PBEsol ΔSCF on r²SCAN+rVV10 geometries gives a C atom (in C7H6O; bonded to H, O and C, and to C of the surface) of reacted benzaldehyde (turned into C8H9O (with CH3 from the slab, on Si)) on α-cristobalite SiO$_2$ (101) with a trimethylsiloxy grafting density of 2.4 nm⁻² and a surface OH density of 2.4 nm⁻² (θ = 0.61 nm⁻²) (remark: not checked against measurements; one of several forms of this termination; other products may be lower) a core-level C 1s binding-energy shift (relative to C bonded to H, O and C in gaseous benzaldehyde) of -1.65 eV.